crystal, symmetry, functional, result
BaAu2F12, P1, r2SCAN+rVV10, ΔEf -1.74 eV/atom
ordered Na0.5Li2.5Sn2, R3m, r²SCAN, elastic stiffness constant C11 40.4 GPa; elastic stiffness constant C12 28.3 GPa; elastic stiffness constant C13 11.1 GPa; elastic stiffness constant C33 73.2 GPa; elastic stiffness constant C44 14.1 GPa; elastic stiffness constant C14 -7.1 GPa